## potassium thallium bromide (KTlBr₂) (space group P-3m1)
LDA results
min. optical phonon freq. at Γ (imag. as negative): 47.25 cm⁻¹

## RbCdSb (space group P4/nmm), +2.4% biaxial strain in the (001) plane, other dimensions held
r2SCAN results
min. optical phonon freq. at Γ (imag. as negative): 42.14 cm⁻¹

## tantalum disulphide, two-dimensional structure, under an in-plane biaxial strain of +0.75%
PBE results
min. optical phonon freq. at Γ (imag. as negative): 214.0 cm⁻¹

## BiSbSe₃, two-dimensional structure
PBE+D3(BJ) results
min. optical phonon freq. at Γ (imag. as negative): 46.29 cm⁻¹

## zinc monoxide (space group P4₂/mnm), under 3 GPa
PBEsol results
min. optical phonon freq. at Γ (imag. as negative): 18.78 cm⁻¹

## Ge₃C₅ (space group P-43m)
r2SCAN results
min. optical phonon freq. at Γ (imag. as negative): 232.1 cm⁻¹

## scandium tantalum carbide (ScTaC₂) (space group R-3m)
PBEsol results
min. optical phonon freq. at Γ (imag. as negative): 192.0 cm⁻¹

## NbSSe, sheet
PET-OMAD-S (machine-learned potential) results
min. optical phonon freq. at Γ (imag. as negative): 158.2 cm⁻¹